Calculated properties

DFT-r2SCAN run on La-substituted wurtzite Al0.75Sc0.25N (8.33% cation-site substitution), (0001)-oriented film at +3% biaxial strain, single Al32Sc12La4N48 special quasirandom structure (remark: the same calculation in HSE06 missed its lab check) finished: calculated band-gap energy (counting any defect levels) = 2.79 eV